DFT results

We ran PBE0@PBE on the (010) surface of SnSiO4 (Cmmm) (6.4 Å film) and found that its calculated Eg is 4.22 eV.
We ran DFT-LDA on zirconium(III) nitride (P63/mmc) (remark: doubtful) and found that its average vF is 4.672 10⁵ m/s.